[PET-MAD-S 1.6 (machine-learned potential)] LaAgSi (space group I4₁md), (001) in-plane biaxial strain of -1.2%: lowest ω_opt(Γ) (< 0 if imaginary) = 74.41 cm⁻¹